DFT results

| Crystal | Space group | System | Theory | Result |
|---|---|---|---|---|
| SrBi2Al2O7 | R32, #155 | - | DFT-r2SCAN | vibrational free energy at 50 K 67 meV per atom; vibrational free energy at 100 K 64 meV per atom; vibrational free energy at 200 K 50 meV per atom; vibrational free energy at 298 K 30 meV per atom; vibrational free energy at 600 K -68 meV per atom; vibrational free energy at 1000 K -254 meV per atom |
| Ca4SbPO | I4mm, #107 | free carriers (electrons) | HSE06 + SOC | thermopower S with 1e+18 carriers/cm³ at 900 K -514 μV K⁻¹; thermopower S with 1e+19 carriers/cm³ at 900 K -319 μV K⁻¹; thermopower S with 1e+20 carriers/cm³ at 900 K -150 μV K⁻¹ |